DFT results

We ran r2SCAN on CaIr₂SiGe (space group I4mm) (+2% biaxial strain in the (100) plane) (remark: without LO-TO splitting) and found that its ω_max(Γ) is 384 cm-1.

When Ge₂Bi₂Se₅ (space group R3m) is calculated with r2SCAN+rVV10, the cell volume per atom is 27 Å³ per atom.

We ran LDA on MgScGa₂ (space group P4/mmm) and found that its density of states within about 0.2 eV of the Fermi energy is 0.294 states/eV per atom.

When In₂BPSb₂ (space group I4̄m2) is calculated with LDA, the cell volume per atom is 25 Å³ per atom.